r2SCAN+rVV10 gives a rearranged form of bare β-Si3N4(0001), after adsorbing 9.3 Cl per nm² (1.50 nm² cell) (remark: a rebuilt layer, which a real surface needn't reach) a VBM of the upper half of the slab vs. vacuum of -6.78 eV and a lowest unoccupied eigenvalue of the upper half of the slab, aligned to the vacuum level of -3.12 eV.